{"compound": "TlGaBi₂", "space_group": "#115", "system": "in the InGaBi₂ lattice", "method": "PBEsol", "remark": "doubtful", "density of states within about 0.2 eV of the Fermi level [states/eV per atom]": 0.289}
{"compound": "PdPtSe2", "space_group": "R3m", "system": "on the lattice of PdPtTe2", "method": "optB88-vdW", "density of states within about 0.2 eV of the Fermi level [states/eV per atom]": 0.706, "mean Fermi velocity [10⁵ m/s]": 4.537}
{"compound": "TaSnPtS₆", "space_group": "#156", "system": "-1% uniaxial deformation along [1-100]", "method": "PBEsol+SOC", "density of states within about 0.2 eV of the Fermi level [states/eV per atom]": 0.232}
{"compound": "CdSnO₂", "space_group": "#129", "method": "r²SCAN", "density of states within about 0.2 eV of the Fermi level [states/eV per atom]": 0.168}
{"compound": "BaSrFeBiO6", "space_group": "F-43m", "method": "vdW-DF-cx", "remark": "not the ground state; doubtful", "density of states within about 0.2 eV of the Fermi level [states/eV per atom]": 0.161, "spin polarisation near the Fermi level [%]": -80.83}
{"compound": "maldonite (Au₂Bi)", "system": "under an applied pressure of 1 GPa", "method": "TPSS", "density of states within about 0.2 eV of the Fermi level [states/eV per atom]": 0.223}
{"compound": "WReS₃Te", "space_group": "#156", "method": "PBE+D3(BJ)", "density of states within about 0.2 eV of the Fermi level [states/eV per atom]": 0.456}
{"compound": "SnSi₃C₂Ge₂", "space_group": "#8", "method": "LAK", "density of states within about 0.2 eV of the Fermi level [states/eV per atom]": 0.220}
{"compound": "SnReS₄", "space_group": "#10", "system": "under an applied pressure of 2 GPa", "method": "r²SCAN+rVV10", "remark": "doubtful: the average over energy may be far from the value at the Fermi level itself, and can even change the other way", "density of states within about 0.2 eV of the Fermi level [states/eV per atom]": 0.602}
{"compound": "Au₃Sn", "space_group": "#187", "system": "under an applied pressure of 10 GPa", "method": "LAK", "density of states within about 0.2 eV of the Fermi level [states/eV per atom]": 0.284, "mean Fermi velocity [10⁵ m/s]": 12.11}
{"compound": "LaTi₂SbO₆", "space_group": "#8", "method": "AM05", "density of states within about 0.2 eV of the Fermi level [states/eV per atom]": 0.151}
{"compound": "GeSiCSn", "space_group": "#25", "method": "AM05", "density of states within about 0.2 eV of the Fermi level [states/eV per atom]": 0.297, "mean Fermi velocity [10⁵ m/s]": 8.048}
{"compound": "Nb₂AlC MAX phase", "method": "PBE", "density of states within about 0.2 eV of the Fermi level [states/eV per atom]": 0.406}
{"compound": "Zn3SiTe", "space_group": "Pmmm", "method": "LDA", "density of states within about 0.2 eV of the Fermi level [states/eV per atom]": 0.285}
{"compound": "IrPt₂NiSi₄", "space_group": "#6", "system": "+1% equibiaxial strain in (010), other strain components zero", "method": "PBEsol", "density of states within about 0.2 eV of the Fermi level [states/eV per atom]": 0.253, "energy relative to the unstrained cell [meV/atom]": 3.675, "mean in-plane stress, positive in tension [GPa]": 4.401}
{"compound": "ZrWN₂", "space_group": "#187", "system": "under an applied pressure of 7.5 GPa", "method": "PBEsol", "density of states within about 0.2 eV of the Fermi level [states/eV per atom]": 0.247}